## oxygen interstitial at the Σ75 asymmetric grain boundary (3 -4 0)/(2 -11 10) in face-centered cubic copper, misorientation angle 52.2°, site ranked 50 of 96 from the most stable by a learned potential, 1.04 solute atoms per nm²
LAK + Landauer transport results
remark: the same calculation in r2SCAN missed its lab check on pure metals' clean boundaries
change in specific resistance relative to the clean grain boundary: 0.123 fΩ m²
areal resistance: 0.325 fΩ m²
mean probability of electron backscattering at the interface: 27.5 %
Landauer conductance per unit area: 0.8456 ×10¹⁵ S/m²

## interstitially dissolved carbon at the asymmetric 22° boundary between (10 -9 -1 7) and (5 -11 6 7) facing planes in hcp ruthenium, site ranked 96 of 101 from the most stable by a learned potential, 0.84 solute atoms per nm²
LAK + Landauer transport results
remark: the same calculation in r2SCAN missed its lab check on pure metals' clean boundaries
change in specific resistance relative to the clean grain boundary: 0.054 fΩ m²
areal resistance: 0.718 fΩ m²
electron reflection coefficient R (mean), (10 -9 -1 7) side incidence: 52.8 %
electron reflection coefficient R (mean), (5 -11 6 7) side incidence: 53.9 %
Landauer conductance per unit area: 0.7431 ×10¹⁵ S/m²